First-principles data

Task: estimate the r2SCAN+U result for Ti2GeO5 [P21/c, monoclinic].
Answer: volume per atom 11.9 A^3/atom

Q: What does r2SCAN give for AlCo2Fe4Mg4Ge6 [Cmm2, orthorhombic]?
A: The density ρ is 5.47 g/cc, the energy relative to competing phases is 160 meV/atom, the cohesion energy is 3.71 eV per atom and the D(EF) is 0.40 per eV per atom.

Q: What does r2SCAN give for Mn4WNb [F-43m, cubic]?
A: The net magnetization is 0.00 μB/atom.

Q: What does r2SCAN+rVV10 give for Sr2YBiSe5 [C2/m]?
A: The calculated band gap is 2.34 eV.

Q: What does r2SCAN+rVV10 give for alpha-Sb2Te3?
A: The density ρ is 6.33 g/cc and the cohesion energy is 2.75 eV per atom.
In the lab, it shows a density of 6.5 g/cm³ (300 K) and a cohesive energy of 2.53 eV per atom (heats of formation).

Q: What does r2SCAN give for Ga2La2BaAs4 [P21/c, monoclinic]?
A: The density ρ is 5.66 g/cc and the cohesion energy is 4.24 eV per atom.

Task: estimate the r2SCAN result for the (130) face of GaMn3N [Cmcm, orthorhombic].
Answer: E_surf 1.06 J/m2

Q: What does HSE06 give for AlCoNa2O4 [P2/m, monoclinic]?
A: The calculated minimum direct band gap is 4.26 eV.

Task: estimate the r2SCAN result for Hf2TiN2 [C2/m].
Answer: volume per atom 13.0 A^3/atom

Task: estimate the r2SCAN+rVV10 result for AgBe2InTe4 [I-4].
Answer: volume per atom 27.2 A^3/atom

Q: What does r2SCAN give for the (110) face of PbPd2Sc [Fm-3m, cubic]?
A: The work function is 4.04 eV.

Q: What does r2SCAN give for RhMn3H [Ama2, orthorhombic]?
A: The largest atomic magnetic moment is 3.35 μB, the spontaneous magnetization is 0.00 T, the Fermi-level spin polarization magnitude is 0.00 % and the ferromagnetic stabilization energy relative to the lowest competing magnetic order is -268 meV per magnetic atom.